amorphous Al52B39Si9 oxynitride with 43% N / r²SCAN with HSE06's shift (remark: a learned potential made the glass) / theoretical Tauc gap: 4.867 eV / refractive index at 633 nm: 1.786